According to LDA, MgZn₂Au₈ (C2/m) (in the unit cell of Au₈Zn₂Ga) has a near-Fermi-level density of states (DOS, window half-width ≈ 0.4 eV) of 0.260 states/eV per atom.

According to PBEsol+SOC, Cm₃CdO₄ (R3̄m) (remark: doubtful) has a near-Fermi-level density of states (DOS, window half-width ≈ 0.4 eV) of 0.580 states/eV per atom.

According to r2SCAN-L, Ir₄WMo₃Zr₄Hf₄ (P4̄3m) ((001)-plane biaxial strain: -1.5%) has a near-Fermi-level density of states (DOS, window half-width ≈ 0.4 eV) of 0.775 states/eV per atom.

According to PBEsol, Pd₆FeHf (P4/mmm) (in the unit cell of HfTiPd₆) (remark: doubtful: the average over energy may be far from the value at the Fermi level itself, and can even change the other way) has a near-Fermi-level density of states (DOS, window half-width ≈ 0.4 eV) of 0.671 states/eV per atom.

According to HISS, Pt₃Pd₃Cr₂ (Fmmm) (remark: not the ground state) has a near-Fermi-level density of states (DOS, window half-width ≈ 0.4 eV) of 0.478 states/eV per atom, a spin polarisation in the vicinity of the Fermi level of -33.92 % and a largest single-site spin moment (m_max) of 3.696 μ_B.

According to rev-vdW-DF2, FeRuSrO₆ (P3̄1m) (remark: not the ground state) has a near-Fermi-level density of states (DOS, window half-width ≈ 0.4 eV) of 0.463 states/eV per atom, a spin polarisation in the vicinity of the Fermi level of -14.63 % and a largest single-site spin moment (m_max) of 2.172 μ_B.

According to r2SCAN, AuCu2GaTe4 (Amm2) has a near-Fermi-level density of states (DOS, window half-width ≈ 0.4 eV) of 0.421 states/eV per atom.

According to v2-sregTM, Ni₉MoAs₂ (P4/mmm) has a near-Fermi-level density of states (DOS, window half-width ≈ 0.4 eV) of 1.029 states/eV per atom.